{"compound": "amorphous Si28B6P4O75 (BPSG, 3 B : 2 P : 14 Si)", "system": "reaction P=O + H2 → P(H)-OH of one molecule with one P=O bond, at one 1.45 Å bond picked as typical, with the attacked P bonded to O at 1.45, O at 1.56, O at 1.56 and O at 1.58 Å, and the double bond's O to 1 P, before the molecule comes", "method": "r2SCAN+rVV10", "remark": "the glass is a bond-switching model", "Bader charge of the attacked P [e]": 3.77, "Bader charge of the double bond's O [e]": -1.47}
{"compound": "amorphous In-Zn-O with In:Zn = 1:3", "system": "Zn atom (neighbours O at 1.95, 1.95, 2.00 and 2.10 Å; nearest metal Zn at 2.86 Å; 2.65 Å from the defect) at an O vacancy (charge +2; the missing O was bonded to 2 In and 1 Zn; nearest metals In at 2.4 Å, In at 2.4 Å, Zn at 2.7 Å, Zn at 3.0 Å and Zn at 3.4 Å)", "method": "HSE06 on r2SCAN geometries", "remark": "such values missed their lab check; a learned potential made the glass", "quadrupole coupling C_Q of ⁶⁷Zn [MHz]": 19.8, "field-gradient asymmetry η": 0.86}